DFT results

Calculations on tetragonal NbGe2 [I4/mmm] with PET-OMAD-S (machine-learned potential) yield a K0 of 138 GPa.